{"compound": "ethylenediamine-promoted hydrolytic cleavage of the Si–N bond of Si(OH)3-NHSiH3 (a cluster representing silicon nitride) in water", "system": "explicit solvation by 3 further H2O, 1 mol dm⁻³ etchant, by an associative mechanism", "method": "ωB97M-V/C-PCM//B3LYP-D4", "remark": "this method missed its lab check; the change with temperature is unreliable; ωB97M-V's Si-N barriers are far below those from measured etch rates", "log10 of the reaction rate per bond in 1/s from the Eyring equation at 80 °C with 1 M etchant": 1.1}
{"compound": "Ru(0001) (clean surface)", "system": "tetrakis(dimethylamido)hafnium adsorbed on a full inhibitor layer of 1,3-dimethylimidazol-2-ylidene (bound by IMe → C5H7N2* + ½ H2; 3.8 per nm²), less one molecule per cell,, surface cell area 1.57 nm²", "method": "rev-vdW-DF2//r2SCAN+rVV10", "remark": "not checked against measurements", "ΔE_ads for the molecularly adsorbed state (negative = stable) [eV]": -0.85}
{"compound": "bare AlN(10-10)", "system": "O atom (bonded to H and O; donating an H bond to N) of intact adsorbed H2O2, coverage 1.08 per nm²", "method": "r2SCAN on r2SCAN+rVV10 geometries", "remark": "at best metastable, as a reacted form is lower; less sure, as electrons probably drifted into a level that the hole pulls down", "final-state Bader charge of O, including the core-hole charge [e]": -0.34, "Bader electrons gained by the adsorbate upon core-hole creation (overestimates the charge transfer)": 0.59}
{"compound": "AlSb", "system": "nitrogen-for-antimony substitution", "method": "DD-RSH-CAM", "most positive thermodynamically stable charge state [e]": 0.00}
{"compound": "ScSi", "space_group": "No. 63", "system": "scandium antisite on the silicon site", "method": "RPBE + defect scattering theory", "remark": "not checked against measurements", "Δρ_0,avg/c in the dilute limit [μΩ cm per at.%]": 79.5}
{"compound": "amorphous 1:2:1 indium-gallium-zinc oxide", "system": "O atom (bonded to 1 In, 1 Ga and 1 Zn; to 2 In, 1 Ga and 1 Zn without the defect; 2.78 Å from the defect) at an O vacancy (charge +2; the missing O was bonded to 1 In, 1 Ga and 1 Zn; nearest metals Zn at 2.1 Å, Ga at 2.7 Å, In at 2.9 Å, Zn at 3.4 Å and Ga at 3.5 Å)", "method": "LAK on r2SCAN geometries", "remark": "such values missed their lab check; a learned potential made the glass; includes a lasting rearrangement of the glass", "¹⁷O NMR quadrupolar coupling parameter C_Q [MHz]": -2.61}
{"compound": "[Au(C2H3N3)(H2O)3]³⁺ dissolved in water", "system": "square planar, singlet, ligand bound by 1 ring N, protonated at ring N; ligand, in any protonation state: 1,2,4-triazole", "method": "ωB97M-V/SMD//B3LYP-D4 with no outer waters", "highest occupied orbital eigenvalue ε_H [eV]": -11.612, "LUMO energy level (E_LUMO, potentially a diffuse state) [eV]": -2.846, "gas-to-solution transfer energy (continuum solvent model) [kJ mol⁻¹]": -1892.6, "total dipole moment (COM origin) [D]": 6.09}
{"compound": "amorphous InGaZnO4 (cooled at 3 K/ps)", "system": "In atom (bonded to 6 O; 2.94 Å from the defect) at interstitial H (charge -1; as H on metal; nearest metals Zn at 1.5 Å, Ga at 2.5 Å, Ga at 2.7 Å, In at 2.9 Å and Ga at 3.0 Å)", "method": "HSE06 on r2SCAN geometries", "remark": "such values missed their lab check, which had only other elements; a learned potential made the glass; usually not the lowest form at this charge; includes a lasting rearrangement of the glass", "indium-115 quadrupolar coupling C_Q [MHz]": 230}
{"compound": "monoclinic HfO2", "system": "carbon-for-oxygen substitution neighboring a tungsten-for-hafnium substitution, charge 0, at a 3-fold site of O, C1 symmetry, local vibrational mode: the only one, mainly a stretch of W-C", "method": "r²SCAN", "remark": "its lab check passed, but had no case like this", "¹²C→¹³C isotope shift of the harmonic frequency for the defect's C atom [cm⁻¹]": -41.2}
{"compound": "neutral N atom interacting with a neutral Sr atom in vacuum", "system": "head-on impact, CM-frame energies, lowest electronic state obtained", "method": "scalar-relativistic MP2", "remark": "not checked against measurements", "closest-approach distance at 3000 eV [Å]": 0.2634}
{"compound": "removal of one sulfur atom from an isolated SnS2 molecule to leave SnS", "method": "r2SCAN-D4//ωB97X-D3(BJ)", "remark": "not checked against measurements", "0 K bond dissociation energy [eV]": 2.51}
{"compound": "deposition of Mo(s) from MoF5(g) and 5/4 N2H4(g), releasing 5/4 N2(g) and 5 HF(g)", "method": "rev-vdW-DF2", "remark": "this method missed its lab check, putting depositions too far uphill", "reaction energy (electronic) [eV]": 0.36, "reaction free energy at 200 °C with each gas at 1 bar [eV]": -2.36, "reaction free energy at 300 °C with each gas at 1 bar [eV]": -2.87, "reaction free energy at 400 °C with each gas at 1 bar [eV]": -3.38}
{"compound": "reaction Si2* → 2 Si* on Al-terminated RuAl(100)", "method": "rev-vdW-DF2", "remark": "not checked against measurements", "reaction energy for separately adsorbed reactants and products [eV]": 0.11}
{"compound": "zirconium at the Σ3 (111)[1-10] symmetric tilt grain boundary in fcc copper", "system": "solute in place of a boundary-plane Cu atom, 1 per 0.66 nm²", "method": "r²SCAN", "remark": "this method missed its lab check", "impurity segregation energy with respect to the substitutional position in bulk Cu (negative = attractive) [eV]": 0.07}
{"compound": "O vacancy near the monoclinic-HfO2(001)/amorphous-SiO2 interface", "system": "site bonded to 3 Hf atoms, 1.5 Å on the monoclinic HfO2 side of interface 1", "method": "TASK", "remark": "one site in one model; one charge is only metastable; the same calculation in HSE06 missed its lab check", "ε(-1/-2) − E_VBM (monoclinic HfO2) [eV]": 5.74}
{"compound": "Os", "space_group": "No. 194", "system": "unsupported 3.02-nm-thick nanosheet with (0001) faces, made, at 300 K, for charge transport in the [1-100] direction in a slab of 14 atomic planes", "method": "PBEsol on rescaled r2SCAN geometries", "remark": "not checked against measurements", "width-normalised ballistic conductance for a chemical potential shift of -0.2 eV [G₀/nm]": 48.9, "width-normalised ballistic conductance for a chemical potential shift of -0.1 eV [G₀/nm]": 47.1, "width-normalised ballistic conductance for a chemical potential shift of +0.1 eV [G₀/nm]": 47.9, "width-normalised ballistic conductance for a chemical potential shift of +0.2 eV [G₀/nm]": 48.8}
{"compound": "GaN", "system": "silicon-for-gallium substitution neighboring a gallium monovacancy, charge -1, spin 1/2, about C1 symmetry, nucleus: N with 4 Ga at 1.94 to 1.96 Å, 2.97 Å from the atom with the most spin", "method": "DD-PBE0 on HSE06 geometries", "isotropic hyperfine parameter A_iso of ¹⁴N [MHz]": 4.37, "nitrogen-14 anisotropic hyperfine parameter (A∥ − a)/2 [MHz]": 2.09, "¹⁴N quadrupole coupling constant e²qQ/h [MHz]": -0.05, "spin density integrated over the atom's Voronoi cell [electrons]": 0.036}
{"compound": "Zn in place of one Al atom in the top plane of the Al/Rh-terminated RhAl(110) surface", "method": "rev-vdW-DF2", "remark": "this method missed its lab check on pure metals", "Zn_Al defect formation energy with chemical potentials from solid Zn and solid Al [eV]": 0.94, "segregation energy E_seg with respect to the same type of site at a depth of 4.3 Å (negative if this site is favoured) [eV]": -0.18}
{"compound": "polar orthorhombic (Pca21) HfO2 with Ti on 6.25% of the cation sites", "system": "(001) film at -3% biaxial strain, one quasi-random Hf30Ti2O64 cell, lowest unconstrained path found for polarization reversal in 32 formula units", "method": "DFT-LDA", "remark": "not checked against measurements; the path passes a structure below both polar states", "energy barrier to polarisation reversal, ΔE_b [meV per formula unit]": 28.4}
{"compound": "amorphous 2:1:3 indium-gallium-zinc oxide", "system": "O atom (bonded to 1 In and 3 Zn; 2.58 Å from the defect) at an O vacancy holding one H (charge -1; as H on metal; the missing O was bonded to 1 In, 1 Ga and 2 Zn; nearest metals In at 1.9 Å, Ga at 1.9 Å, Zn at 2.4 Å, Zn at 2.4 Å and Zn at 3.4 Å)", "method": "r²SCAN", "remark": "such values missed their lab check; a learned potential made the glass; it may ionize in a larger cell; metals trap two of the electrons, and in HSE06 such forms are almost never as stable as charge +1; the sign means little, as η is near 1", "¹⁷O NMR quadrupolar coupling parameter C_Q [MHz]": 1.61, "η_Q": 0.96}
{"compound": "amorphous In-Ga-Zn oxide (In:Ga:Zn = 4:1:1)", "system": "O atom (bonded to 3 In; 3.10 Å from the defect) at an O vacancy (charge 0; the missing O was bonded to 3 In; nearest metals In at 1.5 Å, In at 1.9 Å, In at 2.9 Å, In at 3.5 Å and In at 3.7 Å)", "method": "LAK on r2SCAN geometries", "remark": "such values missed their lab check; a learned potential made the glass; the structure isn't a minimum in HSE06", "¹⁷O NMR quadrupolar coupling parameter C_Q [MHz]": 4.56}
{"compound": "amorphous Ga-Zn oxide (Ga:Zn = 1:2)", "system": "Zn atom (neighbours O at 1.90, 1.94 and 1.96 Å; nearest metal Ga at 2.97 Å; 3.85 Å from the defect) at an O vacancy (charge +1; the missing O was bonded to 1 Ga and 3 Zn; nearest metals Ga at 2.0 Å, Zn at 2.1 Å, Zn at 2.3 Å, Zn at 2.4 Å and Zn at 3.5 Å)", "method": "HSE06 on r2SCAN geometries", "remark": "a learned potential made the glass; this form is never the stable one in HSE06", "s-like net spin within the atom's PAW radius [electrons]": 0.004, "spin-up minus spin-down p occupancy of the atom's PAW sphere [electrons]": 0.002, "on-site d spin population (PAW sphere) [electrons]": 0.000}
{"compound": "zinc-blende GaAs", "space_group": "F-43m", "system": "vacancy of As, charge 0, spin 1/2, about Cs symmetry, nucleus: Ga with 3 As at 2.48 to 2.49 Å, with the most spin", "method": "r2SCAN on HSE06 geometries", "remark": "this charge is never the stable one; the isotropic part lacks core polarization; in a test radical the isotropic part was over 25% off the all-electron value", "isotropic hyperfine parameter a(⁶⁹Ga) [MHz]": 2007, "axial hyperfine coupling constant b of ⁶⁹Ga (with A∥ = a + 2b) [MHz]": 70.9}
{"compound": "SiH3(NMe2) adsorbed on bare Si(100), with buckled dimers (p(2×2))", "system": "adsorbed without dissociation, 0.85/nm²", "method": "RPA@PBEsol//r2SCAN+rVV10", "remark": "not checked against measurements; at best metastable, as a reacted form is lower in r2SCAN+rVV10", "binding energy to the surface (negative if bound) [eV]": -1.59}
{"compound": "thermal AB-cycle ALD of TaSi2 (A = TaF5, B = Si3H8) on Si-terminated TaSi2(10-12)", "system": "doses: 10 Pa for 2 s then 100 Pa for 10 s, with 5 s purges", "method": "a mean-field microkinetic model on r2SCAN+rVV10//rev-vdW-DF2 (worse than guessing on published processes)", "remark": "this model missed its lab check; some by-products' volatility is assumed; saturation is unsure, as dense layers rebuild the surface; a dose's limit may be the assumed depth at some temperatures", "ALD window start temperature (temperature scan 50 to 400 °C) [°C]": 175, "upper temperature limit of the ALD window (scanned from 50 to 400 °C) [°C]": 400}
{"compound": "gaseous Mo(CO)3(CNMe)", "system": "name: tricarbonyl(methyl isocyanide)molybdenum", "method": "r2SCAN-D4//ωB97X-D3(BJ)", "first vertical ionization energy [eV]": 7.55}
{"compound": "Si3Ge in the P-4m2 structure with 2.08% substitution of Ge by Bi (2.5×10²⁰ cm⁻³)", "system": "neutral dopants arranged periodically in an ordered alloy, fixed undoped r2SCAN cell, without spin-orbit interaction", "method": "r²SCAN", "remark": "not checked against measurements; the sampled k-points may miss some valleys", "penetration of the Fermi level into the conduction band of the impurity-free host with as many electrons in a uniform positive background [eV]": 0.252}
{"compound": "gaseous BH(NMe2)⁻", "system": "singlet, anion of: (dimethylamido)hydridoboron", "method": "ωB97X-D3(BJ)", "remark": "the ion is at best metastable", "Hirshfeld partial charge on boron [e]": -0.51, "net Hirshfeld charge on the single-atom hydrogen ligand of the central boron [e]": -0.15, "q_Hirshfeld(NMe2) [e]": -0.34}
{"compound": "gas-phase reaction Ir(hfac)(CO)2 → Ir(CO)2 + hfac", "system": "hfac: hexafluoroacetylacetonate", "method": "rev-vdW-DF2//PBE0-D3(BJ)", "remark": "not checked against measurements; spin-orbit coupling is treated only roughly", "reaction enthalpy at 298 K [kJ mol⁻¹]": 464.7}
{"compound": "gas-phase dissociative electron attachment e⁻ + AlMe(CF3) → AlMe + CF3⁻", "method": "PBE0-D3(BJ)//ωB97X-D3(BJ)", "remark": "not checked against measurements", "0 K thermochemical threshold energy [eV]": 0.37}
{"compound": "w-ZnO with 4.17% Ti and 4.17% compensating vacancies on the cation sublattice", "system": "zero external stress, random alloy modelled by one Zn44Ti2O48 SQS", "method": "r2SCAN+rVV10", "remark": "not checked against measurements", "electromechanical coupling factor kt² [%]": 10.8}
{"compound": "near-interfacial V_O defect containing 2 added H atoms, a-Al2O3 on a-In3GaZn2O8", "system": "d_int = 0.4 Å (in a-Al2O3, from interface #1)", "method": "HSE", "remark": "one site in one model; a lower structure may be missing; the passivant doesn't stay bonded at the defect; not checked against measurements", "reaction energy of passivation with H2 as the atomic reservoir, E_F at midgap of amorphous In3GaZn2O8 (negative if exothermic) [eV]": -2.91}